{"compound": "AlZnSbTe", "space_group": "Pmm2, no. 25", "method": "r2SCAN+rVV10", "modulus of elasticity in shear [GPa]": 28, "Young's modulus [GPa]": 71}